DFT results

Calculations on Cl<sub>2</sub>NbSe<sub>2</sub>Ta (Pmn2<sub>1</sub>, #31) with r2SCAN, averaged at 300 K yield a mean hole mass of 0.69 mₑ. Calculations on Zr2CoIrBi2 (I-42d) with r2SCAN+rVV10, averaged at 300 K yield a mean hole mass of 0.60 mₑ. With a calculation of effective masses (r2SCAN on HSE06+D3's structure, without spin-orbit coupling), we obtain for CaNaSb (Pnma, #62) a mean hole mass of 0.54 mₑ, a density-of-states mass of the electrons of 1.61 mₑ, an electron mass in the lightest direction of 0.40 mₑ, an electron mass in the heaviest direction of 2.31 mₑ, an electrons' distance to the next band at their edge of 0.00 eV and a density-of-states mass of the holes of 0.71 mₑ. With r2SCAN, averaged at 300 K, we obtain for As<sub>2</sub>CaFeLi (P2<sub>1</sub>/c, #14) a mean hole mass of 0.65 mₑ. With r2SCAN+rVV10, averaged at 300 K, we obtain for KGeP (R3m) a mean hole mass of 0.43 mₑ. Calculations on LiNbO3-type zinc metagermanate (R3c, #161) with a calculation of effective masses (r2SCAN on HSE06's structure, without spin-orbit coupling) yield a mean hole mass of 2.95 mₑ, a density-of-states mass of the electrons of 0.26 mₑ, an electron mass in the lightest direction of 0.26 mₑ, an electron mass in the heaviest direction of 0.27 mₑ, an electrons' distance to the next band at their edge of 3.70 eV and a density-of-states mass of the holes of 6.05 mₑ. With r2SCAN+rVV10, averaged at 300 K, we obtain for BiBr<sub>6</sub>Cs<sub>2</sub>Tl (Fm-3m, #225) a mean hole mass of 0.16 mₑ. With r2SCAN, averaged at 300 K, we obtain for LiMnSb (R-3m) a mean hole mass of 0.53 mₑ. With r2SCAN+rVV10, averaged at 300 K, we obtain for Rb2Pt3Te4 (Fmmm) a mean hole mass of 0.53 mₑ. With r2SCAN, averaged at 300 K, we obtain for InNb<sub>3</sub>O<sub>10</sub>Pb<sub>2</sub> (Pmc2<sub>1</sub>, #26) a mean hole mass of 5.22 mₑ. With r2SCAN+rVV10, averaged at 300 K, we obtain for yttrium oxytelluride (I4/mmm, #139) a mean hole mass of 0.46 mₑ. With r2SCAN, averaged at 300 K, we obtain for AgInP<sub>2</sub>Se<sub>6</sub> (R3, #146) a mean hole mass of 1.84 mₑ. Calculations on K3VO4 (Pmn21) with r2SCAN, averaged at 300 K yield a mean hole mass of 23.44 mₑ. Calculations on Cl<sub>3</sub>Rb<sub>4</sub>SbZn (Pmn2<sub>1</sub>, #31) with a calculation of effective masses (r2SCAN on HSE06's structure, without spin-orbit coupling) yield a mean hole mass of 0.28 mₑ, a density-of-states mass of the electrons of 0.30 mₑ, an electron mass in the lightest direction of 0.18 mₑ, an electron mass in the heaviest direction of 0.59 mₑ, an electrons' distance to the next band at their edge of 0.45 eV and a density-of-states mass of the holes of 0.66 mₑ. Calculations on β-tellurium monoiodide (C2/m, #12) with r2SCAN+rVV10, averaged at 300 K yield a mean hole mass of 1.23 mₑ. With r2SCAN+rVV10, averaged at 300 K, we obtain for CaGeSe<sub>2</sub> (Pm, #6) a mean hole mass of 0.36 mₑ. Calculations on I<sub>5</sub>PtRhS (P-1, #2) with r2SCAN+rVV10, averaged at 300 K yield a mean hole mass of 1.46 mₑ. With r2SCAN+rVV10, averaged at 300 K, we obtain for PbS<sub>2</sub>Sb<sub>2</sub>Se<sub>2</sub> (R-3m, #166) a mean hole mass of 0.25 mₑ. Calculations on ZrPdSn (F-43m) with r2SCAN, averaged at 300 K yield a mean hole mass of 0.76 mₑ. With r2SCAN+rVV10, averaged at 300 K, we obtain for Hg5As2I4 (P21) a mean hole mass of 2.50 mₑ. Calculations on Cl<sub>6</sub>Cs<sub>2</sub>ScTl (Fm-3m, #225) with r2SCAN, averaged at 300 K yield a mean hole mass of 0.837 mₑ. With r2SCAN+rVV10, averaged at 300 K, we obtain for Cd<sub>5</sub>Cl<sub>2</sub>Te<sub>4</sub> (R3m, #160) a mean hole mass of 0.85 mₑ. Calculations on O<sub>5</sub>SrZn<sub>4</sub> (Amm2, #38) with a calculation of effective masses (r2SCAN on HSE06's structure, without spin-orbit coupling) yield a mean hole mass of 2.06 mₑ, a density-of-states mass of the electrons of 0.28 mₑ, an electron mass in the lightest direction of 0.28 mₑ, an electron mass in the heaviest direction of 0.29 mₑ, an electrons' distance to the next band at their edge of 3.36 eV and a density-of-states mass of the holes of 2.66 mₑ. Calculations on ClInSeSn (Pmn2<sub>1</sub>, #31) with r2SCAN, averaged at 300 K yield a mean hole mass of 0.34 mₑ. With r2SCAN, averaged at 300 K, we obtain for BaH<sub>2</sub>Si (Pnma, #62) a mean hole mass of 0.72 mₑ. Calculations on MgO<sub>6</sub>Sn<sub>2</sub>Sr (R3, #146) with a calculation of effective masses (r2SCAN on HSE06's structure, without spin-orbit coupling) yield a mean hole mass of 4.61 mₑ, a density-of-states mass of the electrons of 0.33 mₑ, an electron mass in the lightest direction of 0.31 mₑ, an electron mass in the heaviest direction of 0.39 mₑ, an electrons' distance to the next band at their edge of 3.70 eV and a density-of-states mass of the holes of 14.40 mₑ. With r2SCAN+rVV10, averaged at 300 K, we obtain for Mg<sub>5</sub>Sb<sub>2</sub>Si (R-3m, #166) a mean hole mass of 0.32 mₑ. With r2SCAN, averaged at 300 K, we obtain for CuKSe (P6<sub>3</sub>/mmc, #194) a mean hole mass of 0.50 mₑ. Calculations on Bi<sub>3</sub>ClO<sub>2</sub>S<sub>2</sub> (I4mm, #107) with r2SCAN+D4, averaged at 300 K yield a mean hole mass of 0.15 mₑ. Calculations on Ba<sub>2</sub>O<sub>6</sub>PoTh (P2<sub>1</sub>/c, #14) with r2SCAN, averaged at 300 K yield a mean hole mass of 0.69 mₑ. With r2SCAN+rVV10, averaged at 300 K, we obtain for AgBr<sub>2</sub>Li (I-42d, #122) a mean hole mass of 2.67 mₑ. With r2SCAN, averaged at 300 K, we obtain for Cr<sub>2</sub>S<sub>2</sub>Se (P-1, #2) a mean hole mass of 0.47 mₑ.